crystal; symmetry; case; theory; magnetic moment [Bohr magnetons per atom]
Cr3Hf2Ta3C8; P2/m; +4.5% uniaxial strain along [001]; HSE06 hybrid DFT; 0.5